## LaAl₂GaO₆ [#146]
MACE-MPA-0 (machine-learned potential) results
ΔEf: -2.87 eV/atom